At the r2SCAN+rVV10 level, TaCl$_5$ on TiN(111) with surface NH groups at full coverage in the next nitrogen lattice positions (molecular adsorbate, areal density 1.08 nm⁻²) (remark: not checked against measurements; an idealized termination) shows an adsorption energy (negative if bound) of -1.05 eV.

According to rev-vdW-DF2, HBr on Si-terminated C54 TiSi$_2$(111) with a preadsorbed bromine density of 8.8 × 10¹⁴ atoms/cm² (periodic surface cell of 1.36 square nanometres) (remark: this method missed its lab check on clean surfaces; the surface itself rearranges; an adsorbed state may be short-lived; the layer has a lower arrangement that the search missed; the search may have missed a lower arrangement of the layer; may include a further rebuilding of the surface; the layer is metastable) has an adsorption energy (negative if bound) of -0.24 eV and a change in adsorption energy from the clean surface (positive if weaker) of 0.01 eV.

At the r2SCAN+rVV10//rev-vdW-DF2 level, CH$_2$CCHCCH on Al/Rh-terminated RhAl(110) (remark: the same calculation in rev-vdW-DF2 missed its lab check) shows an adsorption energy (negative if bound) of -3.69 eV and a formation energy (against CH4(g) and H2(g)) of 6.65 eV.

At the HSE06-D3//r2SCAN+rVV10 level, pyrrole adsorbed on bare α-MoO3(010) (molecular adsorbate, areal density 0.77 nm⁻²) (remark: the gap nearly closes, so it's sensitive to the cell and method) shows an adsorption energy (negative if bound) of -0.32 eV.

At the CCSD(T)-corrected RPA+rSE//r2SCAN+rVV10 level, NH$_3$ adsorbed on amorphous Si$_3$N$_4$ with 4.3 NH$_2$ and 4.3 NH per nm² (molecular adsorbate, areal density 0.86 nm⁻²) (remark: not checked against measurements; one small patch, and a learned potential made the glass; the surface is metastable, as it has a lower form) shows an adsorption energy (negative if bound) of -0.50 eV.

At the vdW-DF2 level, bis(N,N'-diisopropylacetamidinato)cobalt adsorbed on bare Cu(111) (molecular adsorbate, areal density 0.67 nm⁻²) (remark: the same calculation in r2SCAN+rVV10 missed its lab check; partly dissociated, with a bond stretched by over 18%) shows an adsorption energy (negative if bound) of -0.75 eV.

At the rev-vdW-DF2//r2SCAN+rVV10 level, MeOH adsorbed on bare monoclinic HfO2(001) (molecular adsorbate, areal density 0.95 nm⁻²) (remark: the surface is metastable, as it has a lower form; at best metastable, as a reacted form is lower in r2SCAN+rVV10) shows an adsorption energy (negative if bound) of -1.57 eV.

According to HSE06-D3//r2SCAN+rVV10, SiMe3F adsorbed on α-cristobalite SiO2(101) with 2.4 OSiMe3 and 2.4 OH per nm² (molecular adsorbate, areal density 0.61 nm⁻²) (remark: not checked against measurements; distant slab atoms move, so it may depend on the cell's size; one of several forms of this termination) has an adsorption energy (negative if bound) of -0.48 eV.

At the ωB97M-V//r2SCAN+rVV10 level, adsorption system of MoOCl$_4$ on hydroxylated TiO$_2$(001) (anatase), 4.7 terminal OH nm^-2 (molecular adsorbate, areal density 0.78 nm⁻²) (remark: not checked against measurements; the real surface's reconstruction is left out) shows an adsorption energy (negative if bound) of -1.21 eV.

According to ωB97M-V//r2SCAN+rVV10, atomic Cl adsorbed on fluorinated rutile GeO2(110), with 5.6 terminal F and 5.6 bridging F per nm² (adsorbate density 0.93 nm^-2) (remark: not checked against measurements; depends on the slab's thickness) has an adsorption energy (negative if bound) of -0.12 eV and an adsorption energy (against half a free Cl2 molecule) of 1.13 eV.

According to RPBE//rev-vdW-DF2, HMe-amd adsorbed on Ir(111) (HMe-amd: N,N'-dimethylacetamidine) (remark: the same calculation in rev-vdW-DF2 missed its lab check) has an adsorption energy (negative if bound) of -0.35 eV and a formation energy (against CH4(g), NH3(g) and H2(g)) of 4.97 eV.

At the vdW-DF2 level, SiMe3(NEt2) adsorbed on Ru(0001), with a full layer of H in fcc hollows (molecular adsorbate, areal density 0.99 nm⁻²) (remark: not checked against measurements; at best metastable, as a reacted form is lower in r2SCAN+rVV10) shows an adsorption energy (negative if bound) of -0.59 eV.

At the RPBE-D3//r2SCAN+rVV10 level, atomic F adsorbed on clean Si(100)-p(2×2) with buckled dimers (adsorbate density 0.85 nm^-2) (remark: the same calculation in r2SCAN+rVV10 missed its lab check) shows an adsorption energy (negative if bound) of -5.25 eV and an adsorption energy (against half a free F2 molecule) of -4.27 eV.

At the RPBE-D3//r2SCAN+rVV10 level, TaCl5 adsorbed on a free monolayer of MoS2, with one top S in 16 missing (coverage 0.72 per nm², intact) (remark: not checked against measurements) shows an adsorption energy (negative if bound) of -0.62 eV.

According to ωB97M-V//r2SCAN+rVV10, HfCp(NMe2)3 adsorbed on diamond(100)-(2×1), with one H on each dimer atom (molecular adsorbate, areal density 0.99 nm⁻²) (remark: not checked against measurements) has an adsorption energy (negative if bound) of -0.96 eV.

At the RPBE level, O adatom on a bare Ni(100) slab (adsorbate density 1.04 nm^-2) (remark: the same calculation in r2SCAN+rVV10 missed its lab check) shows an adsorption energy (negative if bound) of -5.18 eV and an adsorption energy (against half a free O2 molecule) of -2.28 eV.